HSE06 with spin–orbit coupling run on In0.75Ga0.25As0.75Sb0.25/InP0.6875Sb0.3125 interface, coherently strained to (001)-oriented GaSb finished: electron barrier from the first layer into the second = 0.345 eV, calculated first layer's gap = 0.142 eV, calculated second layer's gap = 0.573 eV
HSE06 with spin–orbit coupling run on In0.875Al0.125As0.125Sb0.875/In0.8125Al0.1875As0.3125Sb0.6875 interface, coherently strained to (001)-oriented InSb (remark: a layer has next to no gap) finished: electron barrier from the first layer into the second = -0.076 eV, hole barrier from the first layer into the second = 0.023 eV, calculated first layer's gap = 0.058 eV, calculated second layer's gap = 0.005 eV